Computed values

Compound & Symmetry & Theory & Cell volume per atom [Å³/atom] \\
\hline
AgNbCl₆ & P312, trigonal & vdW-DF-cx & 23.9 \\
ordered PdIn₀.₇₅Ga₀.₂₅ & Pm3̄m, cubic & DFT (r2SCAN) & 19.3 \\